Simulation summary

When a neutral S atom on Si's site in clean Si(001)-2×1 with +3.0% in-plane biaxial strain (2.51 nm² cell) is calculated with RPBE//r²SCAN+rVV10 (remark: r2SCAN+rVV10 missed its lab check; a bare dimer is flat rather than buckled in some state; includes a rearrangement of the surface; on this stretched face a flat dimer may be lower; the dopant has lost some of that site's bonds; the reference's carrier lies at the surface, so it depends on that one's depth), the segregation energy from the ninth atomic layer to the second atomic layer (negative if favourable) is -1.27 eV, the segregation energy from the ninth atomic layer to the third atomic layer (between the dimer rows) (negative if favourable) is -0.21 eV and the segregation energy from the ninth atomic layer to the fourth atomic layer (under a dimer row) (negative if favourable) is -1.88 eV.

We ran r²SCAN on a Ga atom (bonded to 4 O; 3.97 Å from the defect) at an O vacancy (charge 0; the missing O was bonded to 1 Ga and 3 Zn; nearest metals Ga at 1.4 Å, Zn at 1.7 Å, Zn at 1.7 Å, Zn at 2.3 Å and Zn at 3.3 Å) in In-Ga-Zn oxide (amorphous, 1:1:2 metal atomic ratio) (remark: not checked against measurements; a learned potential made the glass; with the core hole its sign may differ) and found that its initial-state Ga 1s binding-energy shift (relative to its element's mean in the defect-free film) is -0.05 eV and its initial-state Ga 1s binding-energy shift (relative to the same atom without the defect) is 0.13 eV.

We ran LAK on r²SCAN geometries on GaSb (F-43m) with Se on 1.56% of the Sb sites (2.7×10²⁰ cm⁻³) (periodic array of neutral dopants, at the undoped r2SCAN+rVV10 lattice, no spin-orbit coupling) (remark: not checked against measurements) and found that its calculated band gap of the undoped host is 0.761 eV.

We ran rev-vdW-DF2 on the RhCl(CO)2* → RhCl(CO)* + CO* step on a mixed Al/Rh-terminated RhAl(110) slab carrying 5.9 co-adsorbed Cl per nm² (1.01 nm² cell) (remark: this method missed its lab check on clean surfaces' barriers) and found that its energy of the transition state relative to the gas-phase reactant is -1.42 eV and its energy of the transition state less that on the clean surface, both relative to the gas is 1.73 eV.

When SiH2I2 adsorbed on Si-terminated NbSi2(10-12) precovered with 3.9 N(CH3)2 per nm² (1.53 nm² cell) is calculated with rev-vdW-DF2 (remark: an adsorbed state may be short-lived; it may split as it lands), the I-Si bond length within the adsorbate is 2.46 Å and the Si-H bond length within the adsorbate is 1.49 Å.

We ran rev-vdW-DF2 on the reaction Sc(Me-amd)3* → Sc(Me-amd)2* + Me-amd* on Al/Sc-terminated Al3Sc(111) precovered with 2.5 CH3CH(CH2)CH3 per nm² (2.03 nm² cell, Me-amd: N,N'-dimethylacetamidinate) (remark: this method missed its lab check on clean surfaces' barriers) and found that its activation barrier from the adsorbed reactant is 1.10 eV, its energy of the transition state relative to the gas-phase reactant is -0.77 eV and its energy of the transition state less that on the clean surface, both relative to the gas is 1.67 eV.

When interstitial O near the interface of HfO2 on GaN(0001) (5.4 Å into the GaN from interface 2, the N face, (000-1), of GaN against HfO2, bonded to 4 Ga at charge +2, bonded to 2 Ga + 1 N at charge 0) is calculated with r²SCAN (remark: one site in one model; shallow levels aren't counted; includes a wider rearrangement of the stack; the defect moves or rebonds away from this site), the stable charge with the Fermi level at the VBM of GaN is 2 e and the stable charge with the Fermi level at the CBM of GaN is 0.00 e.

We ran PBEsol on HSE06 geometries on Ti at the Al position neighboring O at the N position in aluminum nitride (AlN) (charge -1, spin 3/2, about C1 symmetry, nucleus: Al with 4 N at 1.85 to 1.90 Å, 5.23 Å from the atom with the most spin) (remark: the isotropic part lacks core polarization) and found that its isotropic ²⁷Al hyperfine coupling a is 18.9 MHz and its axial ²⁷Al hyperfine coupling b (A∥ = a + 2b) is 0.72 MHz.

When Zr at the Al position neighboring Zr at the Al position in sapphire (aluminium oxide) (charge +1, spin 1/2, about D3 symmetry, nucleus: Al with 6 O at 1.81 to 2.00 Å, 2.93 Å from the atom with the most spin, mean of 6 alike) is calculated with PBEsol on HSE06 geometries (remark: the isotropic part lacks core polarization), the isotropic ²⁷Al hyperfine coupling a is 4.26 MHz and the axial ²⁷Al hyperfine coupling b (A∥ = a + 2b) is 0.39 MHz.

We ran r²SCAN ΔSCF on HSE06 geometries on an added F atom (bonded to 1 Si at 1.60 Å; 0.4 Å into the amorphous SiO2 from the Si0.75Ge0.25/SiO2 interface at the channel's upper face) at a Si dangling bond (backed by one Ge, one O and one Si) with added F (charge 0; 0.2 Å into the Si0.75Ge0.25 from the Si0.75Ge0.25/SiO2 interface at the channel's upper face) in a stack of HfO2/SiO2/strained-Si0.75Ge0.25(001) stack (Si in-plane lattice parameter) (remark: atoms' shifts narrowly missed their lab check; one small model of the interface; the alloy is an ordered stand-in) and found that its core-level F 1s binding energy (from the valence band maximum of Si0.75Ge0.25, calibrated to one measured line) is 685.72 eV.

When N at the O position neighboring Mg at the Zn position in IGZO (InGaZnO4) (P2/m) (with its cations ordered, on the O site with 2 Ga + 2 Zn neighbours at a mean 1.99 Å, net spin 1 μB at charge +2 and 0 μB at charge +1, in a metastable form at charge +1) is calculated with HISS + one-dimensional multiphonon theory with HSE06 coupling (remark: one charge is never the lowest (negative U); the pair isn't bound at some charges; such values missed their lab check badly, and real capture can be far faster), the direct multiphonon capture cross-section at 300 K (hole capture at charge +1) is 7.8e-20 cm².

When the second transition state (TS2) of neutral aqueous hydrolysis of the Si–N bond in the Si3N4 cluster model Si(NH2)3–NH2 (6 further explicit waters, in pure water, associative path; at this point: Si-N breaks) is calculated with B3LYP-D4/C-PCM, the Si-N distance (bond to the leaving group) is 2.624 Å and the magnitude of the imaginary frequency is 92 cm-1.

When a C atom (bonded to 2 H, N and C; one of 2 alike) of intact adsorbed HNEt2 on Ir(111) with a quarter monolayer of O adsorbed at fcc hollows in a (2×2) pattern (coverage 0.98 per nm²) is calculated with r²SCAN on r²SCAN+rVV10 geometries, the Bader charge of C (ground state) is 0.30 e, the Bader charge of C (with the core hole, counting its charge) is -0.78 e and the adsorbate's gain of Bader electrons with the core hole (which overstates the charge transfer) is 0.35.

When the band of the C-C stretch of CH3 bonded to C (the lower in wavenumber of 2 such; 2 modes per cell) at the reacting site after the step O-SiMe3* + [AlMe2(OiPr)]2 → O-Al2Me3(OiPr)2* + SiMe4 (earlier: SiMe3(NMe2) binds at O-H and loses NMe2 as HNMe2) on (101) surface of α-cristobalite SiO2 with 4.9 Q³ silanols/nm² (1.6 nm² cell) is calculated with rev-vdW-DF2 (remark: not checked against measurements; the product may have lower forms), the infrared intensity (per cell, field normal to the surface) is 1.8 km/mol.

We ran PBEsol on HSE06 geometries on a Sb substitutional neighboring an Au substitutional in silicon (Si) (charge +1, spin 1/2, about Cs symmetry, nucleus: Si with 4 Si at 2.35 to 2.36 Å, 3.77 Å from the atom with the most spin, mean of 2 alike) (remark: the ground state is unsure; the isotropic part lacks core polarization) and found that its isotropic ²⁹Si hyperfine coupling a is -16.8 MHz and its axial ²⁹Si hyperfine coupling b (A∥ = a + 2b) is -4.16 MHz.

When an added Mo atom in a-Ta3N5 (charge 0, mean over cells) is calculated with r²SCAN (remark: a learned potential made the glass; charge or spin leaves the guest in some cells), the Bader charge of Mo (at the start of migration) is 1.56 e, the net spin moment (at the start of migration) is 0.0 μB, the distance from Mo to its nearest atom (at the start of migration) is 2.02 Å and the strain energy of the glass (at the start of migration) is 3.17 eV.

When substitutional Hf on the Si site near the Si(001) surface covered with HfO2 (8.1 Å into the Si from interface 2, the lower (001) face of Si against HfO2, at a site bonded to 4 Si, Fermi level at the VBM of Si, against hcp Hf and Si) is calculated with HSE (remark: one site in one model; includes a wider rearrangement of the stack; its depth differs with its charge; a hybrid's energy for a metal is a doubtful reference; not checked against measurements), the formation energy (charge +2) is 2.71 eV and the formation energy (charge +1) is 2.86 eV.

When a C atom (bonded to H, 2 C and Mo; C-C 1.39 to 1.42 Å, C-Mo 2.40 Å; one of 5 alike) of intact adsorbed Mo(C6H6)2 on adsorbate-free Ru (0001) facet (coverage 0.99 per nm²) is calculated with r²SCAN+rVV10 (remark: partly dissociated, with a bond stretched by over 18%; at best metastable, as a reacted form is lower), the bond length C-H is 1.08 Å and the height above the adsorbate-free surface's top heavy atom is 4.1 Å.

We ran ωB97X-D3(BJ) on the vapor-phase conversion of GaF3 and Ga(CH3)3 into Ga(CH3)F2 and Ga(CH3)2F by exchange of ligands and found that its Ga-F distance (reacting bond in the first reactant) is 1.73 Å, its Ga-F Mayer bond order (reacting bond in the first reactant) is 1.06, its Hirshfeld charge on the Ga in the first reactant is 0.83 e, its Ga-C distance (reacting bond in the second reactant) is 1.97 Å, its Ga-C Mayer bond order (reacting bond in the second reactant) is 1.03 and its Hirshfeld charge on the Ga in the second reactant is 0.52 e.

We ran PBEsol with a finer k-mesh on r²SCAN+rVV10 geometries on a shorted capacitor of monoclinic (P21/c) HfO2 (001) between RuAl(110) electrodes (8 cation planes thick, clamped to the polar phase's lattice, twofold axis a along the polar phase's long axis, CsCl-type RuAl strained to fit the film, abrupt single-domain model) (remark: not checked against measurements) and found that its energy relative to the same capacitor with a polar film is -49 meV per formula unit.

We ran HSE06 + one-dimensional multiphonon theory on As on Si's site next to Sc on Si's site in 4H-SiC (P63mc) (on the hexagonal site of Si and the quasi-cubic site of Si, net spin 1 μB at charge +1 and 0 μB at charge 0) (remark: such values missed their lab check badly, and real capture can be far faster) and found that its direct multiphonon capture cross-section at 300 K (hole capture at charge 0) is 1.2e-14 cm², its direct multiphonon capture cross-section at 150 K (hole capture at charge 0) is 1.8e-14 cm², its direct multiphonon capture cross-section at 450 K (hole capture at charge 0) is 8.9e-15 cm², its direct multiphonon capture coefficient at 300 K (hole capture at charge 0) is 1.1e-07 cm³/s and its activation energy of the capture cross-section near 300 K (hole capture at charge 0) is -0.02 eV.

We ran harmonic transition-state theory on optB88-vdW//rev-vdW-DF2 on CH3CH2CH2CH2* → CH3CH2CH2CH* + H* on the Sc/Si-terminated ScSi(010) surface (lattice constants c < a < b) (remark: the same calculation in rev-vdW-DF2 missed its lab check on barriers) and found that its log10 of the forward rate constant in s⁻¹ (200 °C) is -3.1, its log10 of the forward rate constant in s⁻¹ (300 °C) is -0.3, its log10 of the forward rate constant in s⁻¹ (400 °C) is 1.7 and its log10 of the backward rate constant in s⁻¹ (300 °C, per site at unit coverages) is 4.8.

When an O atom (bonded to Ti of the surface; accepting an H bond from O) of reacted H2O2 (split into O (on Ti) and H2O (with no bond to the surface)) on TiN(111) with a full NH adlayer extending the nitrogen sublattice (coverage 1.08 per nm²) is calculated with RPBE ΔSCF on r²SCAN+rVV10 geometries (remark: not checked against measurements; an idealized termination; other products may be lower), the core-level O 1s binding-energy shift (relative to O bonded to H and O in gaseous H2O2, after adding the adsorbate-free surface's work function) is -9.13 eV.

We ran LDA on bilayer AlS (GaSe-type, parallel) under interlayer sliding AbbA BccB → AbbA CaaC (sites lettered from the bottom, anions in capitals) (remark: not checked against measurements; the LDA lacks long-range dispersion) and found that its interlayer binding energy is 8.00 meV/Å².